We ran EV93 on Br₄GeLa₄Si in P2/m (shear strain of +3.6% between the [100] and [010] directions) (remark: doubtful) and found that its electron effective mass m* is 0.44 m_0.
We ran MGGAC on As₂B₃GaNP in Cm and found that its electron effective mass m* is 0.42 m_0.